First-principles data

When a phosphorus substitutional on carbon in CCr2 [R-3m, rhombohedral] (14.3% P substitution) is calculated with PBEsol+DMFT, the largest long-lived d-shell local moment in the paramagnetic state is 0.342 Bohr magnetons and the largest instantaneous d-electron local moment is 1.991 Bohr magnetons.